{"formula": "amorphous-phase InGaZnO4", "case": "O atom (of a hydroxyl; neighbours Ga at 1.96 Å (which has 4 O), Zn at 2.03 Å (4 O), In at 2.48 Å (5 O); H at 0.983 Å; 0.98 Å from the defect) at interstitial H (charge -1; as a hydroxyl; nearest metals Zn at 2.3 Å, Ga at 2.4 Å, Zn at 2.6 Å, Ga at 2.7 Å and Zn at 2.7 Å)", "xc": "r2SCAN ΔSCF", "remark": "a learned potential made the glass; the structure isn't a minimum in HSE06; it may ionize in a larger cell; metals trap two of the electrons, and in HSE06 such forms are almost never as stable as charge +1; includes a lasting rearrangement of the glass; without the cell's charged background, about 0.2 eV higher per unit of positive charge", "O 1s core-level binding energy shift relative to the O average in the defect-free film [eV]": 1.59}